Formula, Space group, Case, Theory, Remark, Result
Mg1 Ni1 Pt2, P4/mmm, "neutral Ni-site vacancy (VNi), supercell of 32 atoms", HSE, -, largest spin moment on one atom 1.403 μB
(100)-oriented ordered MgS0.8Se0.2 surface, I4/mmm, thickness t = 5.6 Å, HSE, -, surface energy 1.05 J/m²
Ag1 Hg2 S4 Tl1, I-42m, "Sb incorporated on the Hg sublattice (SbHg), 1/8 substitution", r²SCAN, -, substitution energy 1.18 eV
Co1 Pt1 Se4, P2/m, "2D sheet, 3 ML", PBEsol+DMFT, -, largest lasting moment of a d shell in the paramagnet 0.173 μB; largest instantaneous moment of a d shell 1.343 μB; mass enhancement of the quasiparticles 1.104
Cd4 Ge1 O16 Sn5, P-1, "neutral Ge self-interstitial (Ge_i), supercell of 26 atoms", HSE, -, largest shift of a host atom 1.892 Å
Al1 Cu2 In1 S2 Se2, P1, "Pb incorporated on the In sublattice (PbIn), 1/4 substitution", N12, doubtful: it includes the strain energy of another functional's geometry, substitution energy 1.22 eV
cubic SnO2, Pa-3, "Ca incorporated on the Sn sublattice (CaSn), 1/16 substitution", PET-OMat-S (machine-learned potential), -, substitution energy 0.48 eV
Ag1 Au1 Te1, C2/m, -, GGA-PBEsol, -, density of states within about 0.4 eV of the Fermi level 0.222 states/eV per atom